Computed values

Task: estimate the r2SCAN ΔSCF on r2SCAN+rVV10 geometries result for a surface Ru atom (bonded to 6 Al and 4 Ru, and to Zr of the adsorbate; 0.2 Å below the adsorbate-free surface's top heavy atom) beside intact adsorbed ZrCl4 on bare RuAl(110) (coverage 1.00 per nm²) (remark: its lab check passed, but had no case like this).
Answer: Ru 3d5/2 binding energy shift relative to the substrate peak 0.27 eV, initial-state component of the Ru 3d5/2 binding energy shift with respect to the substrate line 0.05 eV and final-state relaxation term in BE(Ru 3d5/2) − BE(substrate Ru 3d5/2) 0.22 eV